crystal, space group, case, method, remark, result
the reaction CH3C(CH)O* → CH2C(CH)O* + H* on Al/Ru-terminated RuAl(110), -, -, harmonic transition-state theory on RPBE//rev-vdW-DF2, -, "log10 of the forward rate constant in s⁻¹ (200 °C) 5.8; log10 of the forward rate constant in s⁻¹ (300 °C) 7.0; log10 of the forward rate constant in s⁻¹ (400 °C) 7.9; log10 of the backward rate constant in s⁻¹ (300 °C, per site at unit coverages) 7.0"
amorphous InGaZnO4 with 6.9 OH per nm², -, "band of the symmetric C-H stretch of CH3 bonded to Sn (2 modes per cell) at the reacting site after the step O-SnMe3* + H2O → O-SnMe2(OH)* + CH4 (earlier: SnMe4 binds at O-H and loses Me as CH4), 1.2 nm² cell", rev-vdW-DF2, "one small patch, and a learned potential made the glass; the product may have lower forms", mean length of the stretching bonds 1.099 Å
CaF2(111), -, "ligand transfer F* + HBr → Br* + HF, which hands Br to a top Ca atom (originally bonded to 7 F), 1.52 nm² cell", ωB97M-V//r2SCAN+rVV10, r2SCAN+rVV10 missed its lab check on barriers; a barrierless path may exist; a higher saddle may lie on the way; the saddle covers only a later part of the step, activation barrier (from the start of the path) 0.05 eV; transition-state energy (relative to the separated reactants) -0.23 eV
a-InGaZnO (In:Ga:Zn = 1:3:6), -, "O atom (bonded to 1 Ga and 2 Zn at 1.81 to 1.95 Å), defect-free, quenched sample 6", HSE06 on r2SCAN geometries, such values missed their lab check; a learned potential made the glass, quadrupole coupling C_Q of ¹⁷O 5.08 MHz
pre-reaction complex of the gas-phase insertion MoBr₄ + SiF₂ → Mo(SiBrF₂)Br₃, -, triplet, ωB97X-D3(BJ), -, Mo-Br distance (bond that the reaction breaks) 2.43 Å; Mo-Br Mayer bond order (bond that the reaction breaks) 0.91; Mo-Si distance (bond that the reaction forms) 3.43 Å; Mo-Si Mayer bond order (bond that the reaction forms) 0.05; Si-Br distance (bond that the reaction forms) 2.78 Å; Si-Br Mayer bond order (bond that the reaction forms) 0.34
gas-phase dissociative electron attachment e⁻ + Cr(CO)4(PMe3) → Cr(CO)3(PMe3)⁻ + CO, -, -, r2SCAN-D4//ωB97X-D3(BJ), not checked against measurements; a ground state's spin is unsure, thermochemical threshold energy at 0 K 0.77 eV
OH-terminated amorphous SiO₂ (4.1 OH nm⁻²), -, "band of the antisymmetric deformation of CH3 bonded to Si (4 modes per cell) at the reacting site after the step O-H* + SiMe3(NC4H8) → O-SiMe2(NC4H8)* + CH4, 1.5 nm² cell", rev-vdW-DF2, "not checked against measurements; one small patch, and a learned potential made the glass; the product may have lower forms", "infrared intensity (per cell, field normal to the surface) 7.9 km/mol"
reaction Ni(CH2CHCH2)Cp(g) + 3/2 CH3OH(g) → Ni(s) + 8/3 CH3CHCH2(g) + 3/2 CO(g), -, -, ωB97M-V with measured sublimation enthalpies, this method missed its lab check, reaction enthalpy at 298 K -1.16 eV
amorphous indium gallium oxide with an atomic In:Ga ratio of 2:1, -, "O atom (bonded to 1 In and 2 Ga; 3.83 Å from the defect) at interstitial H (charge -1; as a hydroxyl; nearest metals Ga at 2.4 Å, In at 2.5 Å, In at 2.6 Å, In at 2.6 Å and In at 2.9 Å)", HSE06 on r2SCAN geometries, "such values missed their lab check; a learned potential made the glass; it may ionize in a larger cell; metals trap two of the electrons, and in HSE06 such forms are almost never as stable as charge +1", quadrupole coupling C_Q of ¹⁷O 5.05 MHz
HfO2, Pca21, "Mg on Hf's site next to Si on Hf's site, charge -3, spin 1/2, about C1 symmetry, nucleus: O with 3 Hf at 2.07 to 2.14 Å, 2.72 Å from the atom with the most spin", PBEsol on HSE06 geometries, the electron may be partly the host's own, isotropic ¹⁷O hyperfine coupling a -37.7 MHz; axial ¹⁷O hyperfine coupling b (A∥ = a + 2b) -3.64 MHz; quadrupole coupling eQVzz/h of ¹⁷O -1.20 MHz; net spin on the atom (in its Voronoi cell) 0.046 electrons
one oxygen atom introduced into the amorphous TiN structure, -, mean over cells, r2SCAN on a learned potential's geometries, "a learned potential made the glass; too high, as those sites weren't relaxed in DFT", median energy of its other sites above the most stable 3.57 eV
interstitially incorporated Rh in amorphous La₂Si₂O₇, -, "charge +3, mean over cells' lowest sites", r2SCAN, this method missed its lab check; a learned potential made the glass, distance from Rh to its nearest atom 1.89 Å
"RuOF₄ + H₂S → Ru(OH)(SH)F₄ (addition, gas phase)", -, -, transition-state theory with Eckart tunneling on ωB97M-V//ωB97X-D3(BJ), "not checked against measurements; spin-contaminated; needs a change of spin, so may be far slower; another path, which needs no crossing of spins, may set the rate; a far lower saddle may exist; may be far slower at low pressure", "log10 of the rate constant in cm³ molecule⁻¹ s⁻¹ (100 °C, triplet path, high-pressure limit) -25.1; log10 of the rate constant in cm³ molecule⁻¹ s⁻¹ (200 °C, triplet path, high-pressure limit) -22.6; log10 of the rate constant in cm³ molecule⁻¹ s⁻¹ (300 °C, triplet path, high-pressure limit) -20.9; log10 of the rate constant in cm³ molecule⁻¹ s⁻¹ (400 °C, triplet path, high-pressure limit) -19.5"
"fluorinated hexagonal La₂O₃(0001) with F in a reconstructed form, loaded with 6.7 HF molecules per nm²", -, 1.20 nm² cell, r2SCAN+rVV10, "a rebuilt layer, which a real surface needn't reach", shift of the vacuum level from the unmodified surface (against the potential deep in the slab) -0.07 eV
amorphous indium zinc oxide with an atomic In:Zn ratio of 2:1, -, "In atom (bonded to 6 O at 2.16 to 2.23 Å), defect-free, quenched sample 5", r2SCAN, "such values missed their lab check, which had only other elements; a learned potential made the glass", quadrupole coupling C_Q of ¹¹⁵In -130 MHz; field-gradient asymmetry η 0.32
wet-etch step in which aqueous H₂F₃⁻ breaks the Si-O bond of the SiO₂ cluster model Si(OSiH₃)(OH)₂-OH, -, "3 further explicit waters, etchant at 1 mol/L, an alternative to the lowest path found, associative path", PBE0-D3(BJ)/SMD//B3LYP-D4, this method missed its lab check, Gibbs energy barrier at 25 °C (largest rise from the reactants or any minimum reached first) 47.6 kJ/mol
H2 adsorbed on bare GaN(10-10), -, "coverage 1.01 per nm², intact", r2SCAN+rVV10, "at best metastable, as a reacted form is lower in r2SCAN+rVV10", net Bader charge on the adsorbate 0.01 e; vacuum level shift on adsorption -0.15 eV
aqueous cleavage of the Ga-N bond of [Ga(OH)3-NH2]⁻ (a cluster model of GaN in an alkali) by F⁻, -, "3 further explicit waters, etchant at 1 mol/L, a path on which the metal first binds the new group", ωB97M-V/SMD//B3LYP-D4, "this method missed its lab check; the change with temperature is unreliable; continuum solvation is poor at so high a charge; the metal has fewer neighbors than in many solids, so may react far more easily than its film; the metal may hold too few waters; ωB97M-V's barriers on metals are below measured ones", "Gibbs energy barrier at 80 °C (largest rise from the reactants or any minimum reached first) 52.3 kJ/mol; log10 of the Eyring rate per bond in s⁻¹ (80 °C, 1 mol/L of etchant) 5.1"
gas-phase ligand-exchange reaction SiHCl₃ + SiF₄ → SiHCl₂F + SiClF₃, -, -, CCSD(T)//ωB97X-D3(BJ), not checked against measurements, reaction enthalpy at 298 K 7.3 kJ/mol
first intermediate in the aqueous cleavage of the Ge-Ge bond of Ge(OH)F2-GeH3 (a cluster model of germanium) by water, -, "3 further explicit waters, in pure water, associative path; at this point: adduct", ωB97M-V/SMD//B3LYP-D4, -, Ge-Ge Wiberg bond order (bond to the leaving group) 0.91; intrinsic atomic orbital charge on the central Ge 1.40 e; intrinsic atomic orbital charge on the leaving Ge 0.27 e
reaction Ni(iPr-amd)2* → Ni(iPr-amd)* + iPr-amd* on Ni/Si-terminated NiSi(111) precovered with 3.9 I per nm², -, "1.54 nm² cell, iPr-amd: N,N'-diisopropylacetamidinate", r2SCAN+rVV10//rev-vdW-DF2, "the same calculation in rev-vdW-DF2 missed its lab check on clean surfaces' barriers; the surface itself rearranges; the layer rearranges into a higher form than its reference, and a lower one may exist; close to its periodic image, so may depend on the cell's size; the path may rise further; a lower path may have been missed; getting through the layer probably has a higher barrier; only an estimate, as no saddle converged", activation barrier from the adsorbed reactant 0.43 eV; energy of the transition state relative to the gas-phase reactant -1.13 eV
"ZrCl₄/Si(111):OH, with each top-layer Si bonded to a single OH", -, "coverage 0.87 per nm², reacted: split into ZrCl3 (on O) and Cl (unbound), 1 Zr-Cl bond opened", RPBE-D3//r2SCAN+rVV10, not checked against measurements; an idealized termination; other products may be lower, reactive adsorption energy from the gas (negative if exothermic) -1.08 eV
substitutional Ga on the Ta site in amorphous Ta₄N, -, mean over sites, PBEsol on r2SCAN geometries, not checked against measurements; a learned potential made the glass; sites were chosen for an easy hop of the host's atom, binding energy to a neighbouring Ta vacancy (positive if they attract) 0.00 eV; barrier to hop into a neighbouring Ta vacancy 0.40 eV; activation energy of the vacancy hop relative to Ta's own (barrier difference less binding) -0.35 eV
the aqueous cleavage of the Si-Si bond of SiH(SiH3)(OH)-SiH3 (a cluster model of silicon) by HF with H3O⁺, -, "3 further explicit waters, etchant at 1 mol/L, its parts already together, associative path", PBE0-D3(BJ)/SMD//B3LYP-D4, "this method missed its lab check; in ωB97M-V/SMD it lies below a neighboring minimum, so is no barrier from that side", "Gibbs energy of the second transition state relative to the separated reactants (H transfer, 25 °C) 61.6 kJ/mol"
isolated Pt adatom at the A step of stepped Ag(111) (square microfacet), -, -, transition-state theory on RPBE with r2SCAN+rVV10's prefactor, "the same calculation in r2SCAN+rVV10 missed its lab check on barriers; the adatom is metastable, as it's lower once it enters or rearranges the surface; the prefactor is assumed, and may be tenfold off; only a scale, as the barrier is under 3 kT", rate per path of descending the step by exchange (100 °C) 7.7e+10 s⁻¹; rate per path of descending the step by exchange (250 °C) 1.7e+11 s⁻¹; rate per path of descending the step by exchange (400 °C) 2.7e+11 s⁻¹
porous OSG (SiCOH) with CH3/Si = 2/3 (Si₂₇C₁₈O₄₅H₅₄ cell), -, "reaction Si-CH3 + HBr → Si-Br + CH4 of one molecule with one Si-CH3 bond, at one 1.84 Å bond picked as typical, with the attacked Si bonded to 3 O and 1 C, and the leaving C to 3 H and 1 Si at angles of 110°, 111° and 111° to the bond, in the product", r2SCAN+rVV10, the glass is a bond-switching model, distance from the attacked Si to the molecule's Br 2.20 Å
"initially bare Pd(111), after adsorbing 7.6 Br per nm²", -, "reaction Br(g) → Br(surface), 0.79 nm² cell", rev-vdW-DF2//r2SCAN+rVV10, "r2SCAN+rVV10 missed its lab check; a rebuilt layer, which a real surface needn't reach; its electronic state is in doubt; r2SCAN+rVV10's magnetism here may be an artefact", mean reaction energy (from zero up to this coverage) -2.60 eV
"(0001)-oriented wurtzite-phase ZnO, surface-hydroxylated to 5.6 bridging OH groups/nm²", -, "surface O atom (bonded to Zn, and to Zn of the adsorbate; accepting an H bond from O; 0.7 Å above the adsorbate-free surface's top heavy atom) beside the adsorbed product of the step O-ZnEt* + H2O2 → O-Zn(OEt)* + H2O (earlier: ZnEt2 binds at O-H and loses Et as C2H6), coverage 0.92 per nm²", r2SCAN on r2SCAN+rVV10 geometries, the slab has an unscreened polarization field; the product may have lower forms, "Bader charge of O (ground state) -1.22 e; Bader charge of O (with the core hole, counting its charge) -0.75 e"
aqueous cleavage of the Si-H bond of Si-H on the dimer of a nine-atom cage cut from Si(100) and capped with H (a cluster model of silicon) by water (helped by NH3), -, "3 further explicit waters, etchant at 1 mol/L, associative path", ωB97M-V/SMD//B3LYP-D4, this method missed its lab check, electronic energy of the reactant complex relative to the separated reactants -27.3 kJ/mol; electronic energy of the first transition state relative to the separated reactants (Si-O forms and H transfer) 15.4 kJ/mol; electronic energy of the intermediate relative to the separated reactants (adduct) 1.3 kJ/mol; electronic energy of the second transition state relative to the separated reactants (Si-H breaks and 2 H transfers) 58.3 kJ/mol; electronic energy of the product complex relative to the separated reactants -59.3 kJ/mol
Pd at the coincidence boundary between Cu (001) and TiN (001), -, "substituting on the most open Cu site, one solute atom per 0.83 nm², matched at 13:9 surface cells, rotated by 33.7°, TiN strained by 1.5% and 1.5%", r2SCAN, "not checked against measurements; an idealized interface, with no sites tried inside the TiN", segregation energy from a substitutional site in bulk Cu (negative if bound) -0.39 eV
RuTi, Pm-3m, "cleavage on the (111) plane, cut between atomic planes 0.89 Å apart, with Ti outermost on one side and Ru on the other", PBEsol on rescaled r2SCAN geometries, not checked against measurements; may be of another magnetic state, "relaxed work of separation (both faces together, in the 1×1 cell) 6.37 J/m²; rigid work of separation (both faces together, unrelaxed) 6.82 J/m²; peak traction (in rigid separation, estimated at r2SCAN's peak opening) 39.0 GPa"
reaction CH₃N(CH₂)CH₂* → CH₂NCH₂* + CH₃* on Al/Cu-terminated η2-CuAl(001) (axes b < c < a), -, -, RPBE//rev-vdW-DF2, "a stray imaginary mode, so a lower structure may lie near", activation barrier from the adsorbed reactant 1.77 eV